DFT results

With r2SCAN, we obtain for H in an interstitial position (H_i) in m-zirconium oxide (defect charge -1, C1 point symmetry) a mean distance from H to 2 Zr neighbours (for the defect's H) of 2.006 Å and a net spin moment of 0 μB.